Compound, Space group, Case, Functional, Result
ordered Sn0.5Ge0.5Se, #166, "+1.5% strain along [1-100], no Poisson relaxation", GGA-PBE, "energy relative to the unstrained cell 1.551 meV/atom; uniaxial stress, positive in tension 1.387 GPa"
Al2NP, #115, (110) plane strained biaxially by +1.6%, PET-OMAD-S (machine-learned potential), "energy relative to the unstrained cell 4.452 meV/atom; mean in-plane stress, positive in tension 2.998 GPa"
rocksalt ZnO, #225, (001) plane strained biaxially by +1.5%, PBE+D3(BJ), "energy relative to the unstrained cell 2.940 meV/atom; mean in-plane stress, positive in tension 3.091 GPa"
BaNi2P2, #139, (001) plane strained biaxially by -1%, PET-OMat-S (machine-learned potential), "energy relative to the unstrained cell 0.940 meV/atom; mean in-plane stress, positive in tension -0.810 GPa"
ordered Ge0.75Si0.25, #164, (11-20) plane strained biaxially by +2%, PET-OMAD-S (machine-learned potential), "energy relative to the unstrained cell 8.417 meV/atom; mean in-plane stress, positive in tension 2.955 GPa"
GaAs, -, +3% biaxial (001) strain at constant perpendicular cell length, r2SCAN meta-GGA, "energy relative to the unstrained cell 19.83 meV/atom; mean in-plane stress, positive in tension 4.354 GPa"
MnCo6Pt, P4/mmm, +2% uniaxial strain along [110], PET-OMat-S (machine-learned potential), "energy relative to the unstrained cell 2.946 meV/atom; uniaxial stress, positive in tension 3.871 GPa"
1T-SnSe2, -, -1.5% strain applied along the [1-100] axis, PET-OMat-S+D3(BJ) (machine-learned potential), "energy relative to the unstrained cell 1.658 meV/atom; uniaxial stress, positive in tension -1.413 GPa"
ordered InAs0.5P0.5, #115, (001) plane strained biaxially by +1.2%, r2SCAN meta-GGA, "energy relative to the unstrained cell 2.039 meV/atom; mean in-plane stress, positive in tension 0.993 GPa"
HfZr2CN2, C2, +2.4% uniaxial strain along [010], PET-OMat-S (machine-learned potential), "energy relative to the unstrained cell 7.369 meV/atom; uniaxial stress, positive in tension 8.065 GPa"
CsRbSnI6, #216, +1.5% strain applied along the [111] axis, GGA-PBEsol, "energy relative to the unstrained cell 0.510 meV/atom; uniaxial stress, positive in tension 0.267 GPa"
GaAlP2, P3m1, +2% uniaxial strain along [1-100], GGA-PBEsol, "energy relative to the unstrained cell 3.303 meV/atom; uniaxial stress, positive in tension 2.601 GPa"
ordered HfS0.25Se1.75, #156, (0001) plane strained biaxially by +1%, rev-vdW-DF2, "energy relative to the unstrained cell 1.990 meV/atom; mean in-plane stress, positive in tension 1.357 GPa"
Si3GeSn2, Imm2, +2% biaxial strain in the (001) plane, r2SCAN meta-GGA, "energy relative to the unstrained cell 7.306 meV/atom; mean in-plane stress, positive in tension 2.334 GPa"
Sn2PbSi, #25, (001) plane strained biaxially by -0.75%, GGA-PBE, "energy relative to the unstrained cell 0.689 meV/atom; mean in-plane stress, positive in tension -0.446 GPa"
MoSTe, -, "isolated sheet, biaxial strain ε_∥ = +3%", GGA-PBEsol, "energy relative to the unstrained cell 22.28 meV/atom; mean in-plane stress, positive in tension 3.683 N/m"
tetragonal BaO2, -, (110) plane strained biaxially by +1%, vdW-DF-cx, "energy relative to the unstrained cell 1.653 meV/atom; mean in-plane stress, positive in tension 1.517 GPa"
beta-CsPbI3, -, -4.5% biaxial (001) strain at constant perpendicular cell length, PET-MAD-S 1.6 (machine-learned potential), "energy relative to the unstrained cell 26.64 meV/atom; mean in-plane stress, positive in tension -2.268 GPa"
ZrSnSe4, -, "isolated sheet, biaxial strain ε_∥ = +2%", PET-OMat-S (machine-learned potential), "energy relative to the unstrained cell 6.773 meV/atom; mean in-plane stress, positive in tension 1.205 N/m"
Ti3CN2, #71, (001) plane strained biaxially by -0.8%, GFN1-xTB (tight binding), "energy relative to the unstrained cell 1.541 meV/atom; mean in-plane stress, positive in tension -3.559 GPa"
LaThW2B8, Amm2, -0.75% biaxial strain in the (001) plane, SevenNet-0 (machine-learned potential), "energy relative to the unstrained cell 1.084 meV/atom; mean in-plane stress, positive in tension -2.048 GPa"
BaSrNb2O6, #225, (001) plane strained biaxially by -2.25%, MACE-MPA-0 (machine-learned potential), "energy relative to the unstrained cell 16.59 meV/atom; mean in-plane stress, positive in tension -9.033 GPa"
MnGa4, #229, -1% strain applied along the [110] axis, CHGNet 0.3.0 (machine-learned potential), "energy relative to the unstrained cell 0.208 meV/atom; uniaxial stress, positive in tension -0.415 GPa"
MgLa2TiO6, P21/c, "+3% uniaxial strain along [100], other dimensions held", GGA-PBE, "energy relative to the unstrained cell 9.110 meV/atom; uniaxial stress, positive in tension 7.772 GPa"